DFT results

Calculations on orthorhombic ZnBeS2 (space group Pna21, #33) (evaluated at temperature T = 600 K) with r2SCAN yield a lattice thermal conductivity of 7.9 W m⁻¹ K⁻¹, an isotope-pure lattice thermal conductivity (LTC) of 8.0 W m⁻¹ K⁻¹, a phonon thermal conductivity κ_ph in grains of size 100 nm of 3.7 W m⁻¹ K⁻¹, a lattice contribution to the thermal diffusivity of 3.4 mm²/s, a volumetric heat capacity at constant volume of 2.33 MJ/(m³ K) and a heat-capacity-weighted relative anharmonic linewidth (% of phonon frequency) of 1.7.
Calculations on perovskite calcium hafnium oxide (evaluated at temperature T = 300 K) with r2SCAN yield a phonon thermal conductivity along the a axis of 4.4 W m⁻¹ K⁻¹, a b-axis lattice thermal conductivity of 5.0 W m⁻¹ K⁻¹ and a lattice thermal conductivity κ_l in the c direction of 5.2 W m⁻¹ K⁻¹.